Computed values

With r²SCAN+rVV10, we obtain for Zn(O$_{2}$)F$_{2}$ (space group No. 13) a nearest neighbours (O–O) of 1.21 Å and a nearest neighbours (Zn–F) of 2.03 Å. Calculations on BaIn(BF$_{4}$)F$_{2}$ (space group No. 1) with r²SCAN+rVV10 yield a nearest neighbours (B–F) of 1.39 Å, a nearest neighbours (In–F) of 2.27 Å and a nearest neighbours (Ba–F) of 2.57 Å. With DFT (r2SCAN), we obtain for Sr$_{3}$ZnON$_{2}$ (space group No. 123) a nearest neighbours (Zn–N) of 1.82 Å, a nearest neighbours (Sr–O) of 2.45 Å and a nearest neighbours (Sr–N) of 2.63 Å. With DFT (r2SCAN), we obtain for K$_{2}$AlF$_{5}$·H$_{2}$O (space group No. 63) a nearest neighbours (O–H) of 0.97 Å, a nearest neighbours (H–F) of 1.75 Å, a nearest neighbours (Al–F) of 1.78 Å and a nearest neighbours (K–F) of 2.68 Å. With r²SCAN+rVV10, we obtain for Cl2FPr (space group P63/mmc, hexagonal) a nearest neighbours (Pr–F) of 2.37 Å and a nearest neighbours (Pr–Cl) of 2.96 Å. With DFT (r2SCAN), we obtain for Ca$_{2}$Pm$_{3}$Tl$_{4}$ (space group No. 164) a nearest neighbours (Tl–Tl) of 3.16 Å, a nearest neighbours (Pm–Tl) of 3.19 Å and a nearest neighbours (Ca–Tl) of 3.35 Å. Calculations on sodium arsenide (Na$_{3}$As) (space group No. 194) with DFT (r2SCAN) yield a nearest neighbours (Na–As) of 2.91 Å. With r²SCAN+U, we obtain for Sr6InCr(BO3)6 (space group R-3) a nearest neighbours (B–O) of 1.36 Å, a nearest neighbours (Cr–O) of 1.99 Å, a nearest neighbours (In–O) of 2.18 Å and a nearest neighbours (Sr–O) of 2.53 Å. Calculations on gold difluoride (AuF$_{2}$) (space group No. 71) with r²SCAN+rVV10 yield a nearest neighbours (Au–F) of 2.12 Å. With DFT (r2SCAN), we obtain for palladium(II) oxychloride (Pd$_{2}$OCl$_{2}$) (space group No. 141) a nearest neighbours (Pd–O) of 2.01 Å and a nearest neighbours (Pd–Cl) of 2.34 Å. With DFT (r2SCAN), we obtain for Na3AlP2 (space group Ibam) a nearest neighbours (Al–P) of 2.41 Å and a nearest neighbours (Na–P) of 2.85 Å. With DFT (r2SCAN), we obtain for α-beryllium nitride a nearest neighbours (Be–N) of 1.70 Å. Calculations on Ca$_{3}$SnF$_{2}$ (space group No. 63) with DFT (r2SCAN) yield a nearest neighbours (Ca–F) of 2.28 Å and a nearest neighbours (Ca–Sn) of 3.33 Å. Calculations on MnP$_{2}$O$_{7}$ (space group No. 2) with r²SCAN+U yield a nearest neighbours (P–O) of 1.51 Å and a nearest neighbours (Mn–O) of 1.87 Å. With DFT (r2SCAN), we obtain for BaZrTeO$_{6}$ (space group No. 163) a nearest neighbours (Te–O) of 1.93 Å, a nearest neighbours (Zr–O) of 2.11 Å and a nearest neighbours (Ba–O) of 2.73 Å. With DFT (r2SCAN), we obtain for Ba$_{2}$YbSbO$_{6}$ (space group No. 225) a nearest neighbours (Sb–O) of 1.99 Å, a nearest neighbours (Yb–O) of 2.20 Å and a nearest neighbours (Ba–O) of 2.96 Å. Calculations on 6H-strontium manganite with r²SCAN+U yield a nearest neighbours (Mn–O) of 1.88 Å and a nearest neighbours (Sr–O) of 2.72 Å. Calculations on Cu$_{2}$HgSnTeSe$_{3}$ (space group No. 8) with r²SCAN+rVV10 yield a nearest neighbours (Cu–Se) of 2.40 Å, a nearest neighbours (Cu–Te) of 2.55 Å, a nearest neighbours (Sn–Se) of 2.58 Å and a nearest neighbours (Hg–Se) of 2.69 Å. With r²SCAN+U, we obtain for CuNiF4 (space group P21/c) a nearest neighbours (Cu–F) of 1.87 Å and a nearest neighbours (Ni–F) of 1.98 Å. Calculations on Sr$_{3}$MgIr$_{2}$O$_{9}$ (space group No. 164) with DFT (r2SCAN) yield a nearest neighbours (Ir–O) of 1.92 Å, a nearest neighbours (Mg–O) of 2.03 Å and a nearest neighbours (Sr–O) of 2.74 Å. Calculations on Ba2CaIn2P4 (space group C2/m) with r²SCAN+rVV10 yield a nearest neighbours (In–P) of 2.49 Å, a nearest neighbours (Ca–P) of 2.93 Å and a nearest neighbours (Ba–P) of 3.31 Å. Calculations on Ca$_{4}$Ti$_{3}$O$_{10}$ (space group No. 139) with DFT (r2SCAN) yield a nearest neighbours (Ti–O) of 1.92 Å and a nearest neighbours (Ca–O) of 2.25 Å. Calculations on yttrium niobate (YNbO$_{4}$) (space group No. 13) with DFT (r2SCAN) yield a nearest neighbours (Nb–O) of 1.86 Å and a nearest neighbours (Y–O) of 2.31 Å. With r²SCAN+U, we obtain for La$_{2}$CuFeO$_{6}$ (space group No. 148) a nearest neighbours (Fe–O) of 1.97 Å, a nearest neighbours (Cu–O) of 1.98 Å and a nearest neighbours (La–O) of 2.43 Å. With r²SCAN+U, we obtain for Zn$_{3}$CoAl$_{8}$O$_{16}$ (space group No. 115) a nearest neighbours (Al–O) of 1.91 Å, a nearest neighbours (Zn–O) of 1.95 Å and a nearest neighbours (Co–O) of 1.96 Å. With r²SCAN+U, we obtain for Ba$_{2}$MnTaO$_{6}$ (space group No. 139) a nearest neighbours (Mn–O) of 1.95 Å, a nearest neighbours (Ta–O) of 1.97 Å and a nearest neighbours (Ba–O) of 2.80 Å. With DFT (r2SCAN), we obtain for SrTcO$_{3}$ (space group No. 62) a nearest neighbours (Tc–O) of 2.00 Å and a nearest neighbours (Sr–O) of 2.54 Å. Calculations on CuCdF$_{4}$ (space group No. 140) with DFT (r2SCAN) yield a nearest neighbours (Cu–F) of 1.90 Å and a nearest neighbours (Cd–F) of 2.32 Å. Calculations on Sr6GaRu2O12 (space group C2/m) with DFT (r2SCAN) yield a nearest neighbours (Ru–O) of 1.94 Å, a nearest neighbours (Ga–O) of 1.97 Å and a nearest neighbours (Sr–O) of 2.44 Å. Calculations on TlAs$_{4}$F$_{13}$ (space group No. 82) with DFT (r2SCAN) yield a nearest neighbours (As–F) of 1.75 Å and a nearest neighbours (Tl–F) of 2.83 Å. Calculations on Cu$_{3}$POSe$_{3}$ (space group No. 8) with DFT (r2SCAN) yield a nearest neighbours (P–O) of 1.53 Å, a nearest neighbours (Cu–O) of 2.19 Å, a nearest neighbours (P–Se) of 2.28 Å and a nearest neighbours (Cu–Se) of 2.32 Å. With DFT (r2SCAN), we obtain for CdAl$_{4}$O$_{7}$ (space group No. 15) a nearest neighbours (Al–O) of 1.73 Å and a nearest neighbours (Cd–O) of 2.25 Å.